According to GGA-PBEsol, ordered Cs2Cd0.5Zn0.5Ge (space group #12) (on the lattice of Cs4CdZnPb2) (remark: doubtful: the gap is so narrow that the bands may be crossed or inverted) has a theoretical band gap of 0.12 eV. According to HSEsol, C6H16ClIN2Zn (space group #15) (at 2 GPa) has a theoretical band gap of 5.92 eV. At the GGA-PBEsol level, Al6NP4As (space group #156) shows a volume of 19.1 Å³ per atom. According to r²SCAN, tetragonal tungsten bronze Nb5LaK2O15 (space group #127) has a hole mass (harmonic mean over directions) of 2.165 m_e. At the r²SCAN level, In3Te2S2 (space group #12) (remark: doubtful: it includes the strain energy of another functional's geometry) shows a formation energy of -0.51 eV per atom. At the HSE level, HgZnSeTe (space group Pmn21) shows a theoretical smallest direct gap of 0.556 eV. At the r²SCAN level, SnAl7Ir2Ba2 (space group #10) shows a density of states within about 0.4 eV of the Fermi level of 0.250 states/eV per atom. At the rSCAN level, C10H7N3 (space group #2) shows a theoretical smallest direct gap of 2.424 eV. According to v2-sregTM, TiZrHfTe6 (space group #8) (+1% uniaxial strain along [010]) has a density of states within about 0.2 eV of the Fermi level of 0.318 states/eV per atom. At the PET-MAD-S 1.6 (machine-learned potential) level, TcKCl6 (space group #166) shows a formation energy of -1.13 eV per atom. At the rSCAN level, TiO2 (titanium dioxide) (space group #194) (remark: doubtful) shows a hole mass (harmonic mean over directions) of 1.483 m_e. Measurements on TiO2 (anatase, I41/amd) find a hole mass of 0.8 m_e. According to PET-OMAD-S (machine-learned potential), Al5InSb6 (space group #6) has a volume of 29.9 Å³ per atom. According to DFT-LDA, Mg4Zn2STe5 (space group P3m1) has a density of states within about 0.4 eV of the Fermi level of 0.220 states/eV per atom. At the HSE level, Sn3MgO4 (space group #99) shows a theoretical smallest direct gap of 1.705 eV. According to HSE03, CrCs4Te4 (space group #121) has a net magnetic moment of 0.22 μB per atom. At the DFT-LDA level, ZrCoMnSi2 (space group #119) (remark: doubtful) shows a lowest optical phonon at the zone centre (negative if imaginary) of 153.8 cm⁻¹.